First-principles data

## Sc₂SeS [R-3m]
DFT (PBEsol) results
resistivity at 300 K: 36 μΩ cm

## Na₂AgBi [Cmcm]
r2SCAN meta-GGA results
transverse speed of sound in a polycrystal: 1.615 km/s
elastic Debye temperature: 177.1 K

## Ga₂AlSb₂As [Imm2]
HSE06 hybrid DFT results
calculated smallest direct gap: 1.400 eV

## Ca₂Mg₄Te₃S₃ [C2/m]
DFT (PBEsol) results
electron effective mass: 0.42 m_e